PW6B95-D3(BJ)//ωB97X-D3(BJ) predicts that the reactant complex of the gas-phase oxidative addition Ru(dmbd)(CO)2 + Si2H6 → Ru(SiH3)2(dmbd)(CO)2 (singlet; dmbd: 2,3-dimethylbutadiene) (remark: not checked against measurements) has a H(298 K) − ΣH(free reactants, 298 K) of -105.8 kJ/mol.
ωB97M-V//ωB97X-D3(BJ) predicts that the reactant complex of the gas-phase ligand exchange MoOCl4 + AlH3 → MoH(O)Cl3 + AlH2Cl (singlet) (remark: not checked against measurements) has a H(298 K) − ΣH(free reactants, 298 K) of -64.2 kJ/mol.
ωB97M-V//ωB97X-D3(BJ) predicts that the pre-reaction complex for the gas-phase abstraction reaction AlH(CH3)2 + OH → Al(CH3)2 + H2O (doublet) (remark: not checked against measurements) has a H(298 K) − ΣH(free reactants, 298 K) of -218.5 kJ/mol.
ωB97M-V//ωB97X-D3(BJ) predicts that the reactant complex of the gas-phase abstraction Pt(CH3)2(cod) + CH3 → Pt(cyclo[CH2CH2CHCHCH2CHCHCH])(CH3)2 + CH4 (doublet; cod: 1,5-cyclooctadiene) (remark: not checked against measurements) has a H(298 K) − ΣH(free reactants, 298 K) of -30.6 kJ/mol.
r2SCAN-D4//ωB97X-D3(BJ) gives the encounter complex for gas-phase conversion of MoO2Cl2 and BH3 into MoH(O)2Cl and BH2Cl by ligand exchange (singlet) (remark: not checked against measurements) a H(298 K) − ΣH(free reactants, 298 K) of -90.0 kJ/mol.
PW6B95-D3(BJ)//ωB97X-D3(BJ) gives the product complex of the gas-phase reaction Hf(CH3)2Cp2 + Si(OH)(OSiH3)3 → Hf(CH3)Cp2(OH) + Si(CH3)(OSiH3)3 (singlet; second reactant: a molecular model of a lone silanol; surface modeled: silica) (remark: not checked against measurements) a H(298 K) − ΣH(free reactants, 298 K) of -92.0 kJ/mol.
ωB97M-V//ωB97X-D3(BJ) gives the reactant complex of the gas-phase ligand exchange SiH(N(CH3)2)3 + AlH3 → SiH2(N(CH3)2)2 + AlH2(N(CH3)2) (singlet) (remark: not checked against measurements) a H(298 K) − ΣH(free reactants, 298 K) of -112.1 kJ/mol.
ωB97M-V//ωB97X-D3(BJ) predicts that the reactant complex (RC) for the addition reaction WO2Cl2 + N2H4 → WO(NH2NH)(OH)Cl2 in the gas phase (singlet) (remark: not checked against measurements) has a H(298 K) − ΣH(free reactants, 298 K) of -97.1 kJ/mol.
ωB97M-V//ωB97X-D3(BJ) gives the reactant complex for gas-phase oxidative addition of Si2H6 to RhCl(CO) to give Rh(SiH3)2Cl(CO) (triplet) (remark: not checked against measurements) a H(298 K) − ΣH(free reactants, 298 K) of -60.5 kJ/mol.
PBE0-D3(BJ)//ωB97X-D3(BJ) gives the reactant complex of the gas-phase reaction Ru(tmm)(CO)2 + Si(OH)(NH2)3 → RuH(OSi(NH2)3)(tmm)(CO)2 (singlet; second reactant: a molecular model of a silanol on nitride; surface modeled: silicon nitride; tmm: trimethylenemethane) (remark: not checked against measurements) a H(298 K) − ΣH(free reactants, 298 K) of -130.4 kJ/mol.
PW6B95-D3(BJ)//ωB97X-D3(BJ) gives the encounter complex for gas-phase conversion of Nb(CH3)3Cl2 and SiH2Cl2 into Nb(CH3)2Cl3 and SiH2ClCH3 by ligand exchange (singlet) (remark: not checked against measurements) a H(298 K) − ΣH(free reactants, 298 K) of -15.7 kJ/mol.
r2SCAN-D4//ωB97X-D3(BJ) predicts that the reactant complex of the gas-phase reaction MoH2Cp2 + Si(OH)(NH2)3 → MoH(OSi(NH2)3)Cp2 + H2 (singlet; second reactant: a molecular model of a silanol on nitride; surface modeled: silicon nitride) (remark: not checked against measurements) has a H(298 K) − ΣH(free reactants, 298 K) of -36.3 kJ/mol.
ωB97M-V//ωB97X-D3(BJ) gives the product complex for the gas-phase protonolysis reaction Al(CH3)2Cl + HI → Al(CH3)2I + HCl (singlet) (remark: not checked against measurements) a H(298 K) − ΣH(free reactants, 298 K) of -14.2 kJ/mol.
PBE0-D3(BJ)//ωB97X-D3(BJ) predicts that a silylation intermediate (RhCl(CO)2 + SiHCl3 → Rh(SiCl3)(CO)2 + HCl, gas phase) (singlet, whose only reacting bonds are the old Rh-Cl and the new Rh-Si, off the path) (remark: not checked against measurements) has a H(298 K) − ΣH(free reactants, 298 K) of -73.9 kJ/mol.
ωB97M-V//ωB97X-D3(BJ) gives the product adduct in the gas-phase ligand-exchange reaction of SiF4 with AlH3 to give SiHF3 and AlH2F (singlet) (remark: not checked against measurements) a H(298 K) − ΣH(free reactants, 298 K) of -84.0 kJ/mol.
ωB97M-V//ωB97X-D3(BJ) gives the reactant complex of the gas-phase abstraction Ir(acac)(CO)2 + OH → Ir(CH3C(O)CHC(CH2)O)(CO)2 + H2O (doublet; acac: acetylacetonate) (remark: not checked against measurements) a H(298 K) − ΣH(free reactants, 298 K) of -103.7 kJ/mol.
PW6B95-D3(BJ)//ωB97X-D3(BJ) predicts that an intermediate in the gas-phase formation of PtH(SiH3)Cl2(CO) from PtCl2(CO) and SiH4 via oxidative addition (singlet, with both the old and the new bonds) (remark: not checked against measurements) has a H(298 K) − ΣH(free reactants, 298 K) of -89.1 kJ/mol.
r2SCAN-D4//ωB97X-D3(BJ) gives the reactant complex of the gas-phase reaction NH3 + Si(OH)3(Si(OH)3) → SiH(OH)3 + Si(OH)3(NH2) (singlet; second reactant: a molecular model of an oxygen vacancy, which is an Si-Si bond; surface modeled: silica) (remark: not checked against measurements) a H(298 K) − ΣH(free reactants, 298 K) of -43.7 kJ/mol.
PBE0-D3(BJ)//ωB97X-D3(BJ) predicts that the product adduct in the gas-phase ligand-exchange reaction of Ir(CH2CHCH2)(CO)3 with SiH2Cl2 to give IrCl(CO)3 and SiH2ClCH2CHCH2 (singlet) (remark: not checked against measurements) has a H(298 K) − ΣH(free reactants, 298 K) of -16.2 kJ/mol.
ωB97M-V//ωB97X-D3(BJ) predicts that the reactant complex of the gas-phase abstraction Ru(EtCp)2 + OH → Ru(cyclo[C(CH2CH2)CHCHCHCH])(EtCp) + H2O (doublet) (remark: not checked against measurements) has a H(298 K) − ΣH(free reactants, 298 K) of -30.1 kJ/mol.
ωB97M-V//ωB97X-D3(BJ) gives the exit-channel complex of the gas-phase TiBr4 + SiH3 → TiBr3 + SiH3Br abstraction (doublet) (remark: not checked against measurements) a H(298 K) − ΣH(free reactants, 298 K) of -163.2 kJ/mol.
ωB97M-V//ωB97X-D3(BJ) (ωB97X-V for some structures) predicts that an intermediate of the gas-phase oxidative addition MoCp(CO)(NO) + CH4 → MoH(CH3)Cp(CO)(NO) (singlet, with both the old and the new bonds) (remark: not checked against measurements) has a H(298 K) − ΣH(free reactants, 298 K) of -46.0 kJ/mol.
PBE0-D3(BJ)//ωB97X-D3(BJ) gives an intermediate of the gas-phase silylation Ir(acac)(cod) + Si2H6 → Ir(SiH3)(cod) + SiH3OC(CH3)(CHC(CH3)(O)) (singlet, whose only reacting bonds are the old Ir-O and the new Ir-Si; acac: acetylacetonate, cod: 1,5-cyclooctadiene) (remark: not checked against measurements) a H(298 K) − ΣH(free reactants, 298 K) of -71.6 kJ/mol.
ωB97M-V//ωB97X-D3(BJ) predicts that the reactant complex of the gas-phase reaction HCl + Si(NH2)3 → H + SiCl(NH2)3 (doublet; second reactant: a molecular model of a K centre, which is a threefold Si with an unpaired electron; surface modeled: silicon nitride) (remark: not checked against measurements) has a H(298 K) − ΣH(free reactants, 298 K) of -28.3 kJ/mol.